DFT results

## P2TeO8 (C2/m)
r²SCAN+D3(BJ) results
average electron effective mass: 1.40 m₀

## CoPtIr2Si4 (Pm)
LDA results
remark: doubtful: it includes the strain energy of another functional's geometry
ΔEf: -0.7 eV/atom

## silver lithium rhodium oxide Ag2Li2RhO4 (C2/m)
PBEsol results
ΔEf: -0.9 eV/atom

## Hf-Fe-In compound Hf2Fe2In (P4/mbm), in the unit cell of Ti2Fe2In
r²SCAN results
magnetic moment per atom: 0.6 μB per atom

## BiSb3Se3 (R-3m)
r²SCAN+D3(BJ) results
density of states N(E) averaged over approximately EF ± 0.4 eV: 0.084 states/eV per atom

## Fe-Pt compound FePt8 (I4/mmm)
r²SCAN results
magnetic moment per atom: 0.6 μB per atom

## Ti-W-Co compound Ti5WCo4 (P4/mmm), pressure: 2.5 GPa
LDA results
density of states N(E) averaged over approximately EF ± 0.2 eV: 1.036 states/eV per atom

## potassium nickel phosphide K4NiP2 (R-3m)
PET-OMat-S (machine-learned potential) results
remark: not the ground state
volume: 33 Å3/atom

## cesium thallium niobium telluride CsTl2NbTe4 (I-42m)
PBEsol results
theoretical minimum direct band gap: 1.382 eV

## Cu2HgZrS2Te2 (C2), uniaxial strain ε = -1.5% along [001]
PBEsol results
volume: 25 Å3/atom

## iron rhodium silicide Fe3RhSi4 (R3)
r²SCAN results
remark: doubtful
volume: 11 Å3/atom

## ruthenium palladium nickel boride RuPdNi2B2 (Fmm2), (010) plane strained biaxially by -2.4%
r²SCAN results
a: 4.384 angstrom
length of lattice vector b: 7.502 angstrom
c lattice constant: 7.179 angstrom
theoretical density: 9.748 g cm⁻³
average nearest-neighbor distance: 2.185 angstrom
minimum first-shell distance around Pd: 2.272 angstrom

## GaCoF6 (R-3)
PET-OMat-S (machine-learned potential) results
isotropic shear modulus μ (Hill approximation): 34.20 GPa
Young's modulus (Voigt–Reuss–Hill average): 76.43 GPa
elastic constant C11: 69.65 GPa
elastic constant C12: -13.04 GPa
elastic constant C13: 31.71 GPa
elastic constant C33: 106.0 GPa

## ordered Mg0.25Zn0.5Hg0.25Se (Ama2)
HSE06 results
ΔEf: -0.9 eV/atom

## Rb2CdGeTe4 (I-42m)
BLYP+D3 results
volume: 37 Å3/atom

## ordered Mg0.5Hg0.25Cd0.25Se (P3m1)
DD-PBE0 results
theoretical minimum direct band gap: 1.333 eV